First-principles data

Task: estimate the DFT (PBEsol) result for face-centered cubic Co.
Answer: magnetization M 1.65 μ_B/atom
When it is measured, the saturation moment per atom is 1.7 μB (close-packed cubic).